Simulation summary

| Compound | Space group | Functional | Remark | Result |
|---|---|---|---|---|
| cubic NbRhSi | F-43m, No. 216 | r²SCAN | - | calculated smallest direct gap 1.068 eV |
| tetragonal Nb3W2Al | P4/mmm, No. 123 | PET-OMat-S (machine-learned potential) | without LO-TO splitting | highest zone-center phonon 301 cm⁻¹ |